First-principles data

## a 5-layer stack of WS2 in AbA CaC AbA BaB AbA stacking, sites lettered from the bottom, anions in capitals
optB86b-vdW results
remark: not checked against measurements
mean on-site electrostatic potential of layer 2 with respect to that of layer 1 (layers labeled from the bottom): 63.9 mV
mean on-site electrostatic potential of layer 3 with respect to that of layer 2 (layers labeled from the bottom): -57.2 mV
mean on-site electrostatic potential of layer 4 with respect to that of layer 3 (layers labeled from the bottom): -0.9 mV
mean on-site electrostatic potential of layer 5 with respect to that of layer 4 (layers labeled from the bottom): -7.1 mV

## 4-layer MoSe2 with AbA BcB CbC BaB stacking, stacking notation starts at the bottom, capitals mark anions
rev-vdW-DF2 results
remark: not checked against measurements
mean on-site electrostatic potential of layer 2 with respect to that of layer 1 (layers labeled from the bottom): -42.8 mV
mean on-site electrostatic potential of layer 3 with respect to that of layer 2 (layers labeled from the bottom): -2.4 mV
mean on-site electrostatic potential of layer 4 with respect to that of layer 3 (layers labeled from the bottom): -61.9 mV

## 5-layer stack of BN in Ab Ba Cb Ba Ab stacking, stacking notation starts at the bottom, capitals mark anions
DFT-LDA results
remark: not checked against measurements
mean on-site electrostatic potential of layer 2 with respect to that of layer 1 (layers labeled from the bottom): 12.7 mV
mean on-site electrostatic potential of layer 3 with respect to that of layer 2 (layers labeled from the bottom): -140.4 mV
mean on-site electrostatic potential of layer 4 with respect to that of layer 3 (layers labeled from the bottom): 140.4 mV
mean on-site electrostatic potential of layer 5 with respect to that of layer 4 (layers labeled from the bottom): -12.7 mV

## 3-monolayer-thick MoS2 film stacked AbA/BcB/CbC from bottom to top, stacking notation starts at the bottom, capitals mark anions
HSE06 on r2SCAN+rVV10 geometries results
remark: not checked against measurements
mean on-site electrostatic potential of layer 2 with respect to that of layer 1 (layers labeled from the bottom): -43.9 mV
mean on-site electrostatic potential of layer 3 with respect to that of layer 2 (layers labeled from the bottom): -7.1 mV

## a 4-layer stack of WSe2 in AbA BaB AbA BaB stacking, sites lettered from the bottom, anions in capitals
rev-vdW-DF2 results
remark: not checked against measurements
mean on-site electrostatic potential of layer 2 with respect to that of layer 1 (layers labeled from the bottom): 9.7 mV
mean on-site electrostatic potential of layer 3 with respect to that of layer 2 (layers labeled from the bottom): 0.0 mV
mean on-site electrostatic potential of layer 4 with respect to that of layer 3 (layers labeled from the bottom): -9.7 mV

## 8-layer stack of H-MoTe2 in AbA BcB CaC AbA BcB CaC AbA BcB stacking, stacking notation starts at the bottom, capitals mark anions
rev-vdW-DF2 with spin-orbit coupling results
remark: not checked against measurements
mean on-site electrostatic potential of layer 2 with respect to that of layer 1 (layers labeled from the bottom): -49.5 mV
mean on-site electrostatic potential of layer 3 with respect to that of layer 2 (layers labeled from the bottom): -59.2 mV
mean on-site electrostatic potential of layer 4 with respect to that of layer 3 (layers labeled from the bottom): -58.9 mV
mean on-site electrostatic potential of layer 5 with respect to that of layer 4 (layers labeled from the bottom): -58.8 mV
mean on-site electrostatic potential of layer 6 with respect to that of layer 5 (layers labeled from the bottom): -58.8 mV
mean on-site electrostatic potential of layer 7 with respect to that of layer 6 (layers labeled from the bottom): -58.9 mV

## a stack of α-In2Se3-type Ga2Se3 (fourfold side down), α-In2Se3-type Ga2Se3 (fourfold side up) and α-In2Se3-type Ga2Se3 (fourfold side down) (bottom to top) in AbBcA BcAaB AbBcA stacking, sites lettered from the bottom, anions in capitals
rev-vdW-DF2 results
remark: not checked against measurements
mean on-site electrostatic potential of layer 2 with respect to that of layer 1 (layers labeled from the bottom): 3.0 mV
mean on-site electrostatic potential of layer 3 with respect to that of layer 2 (layers labeled from the bottom): -13.4 mV